Computed values

| compound | space group | case | method | remark | surface energy [J/m²] |
|---|---|---|---|---|---|
| Br1 I2 Rb3(110) surface | P4/mmm | 12.1 Å thick layer | RPBE+D3 | doubtful: it includes the strain energy of another functional's geometry | 0.23 |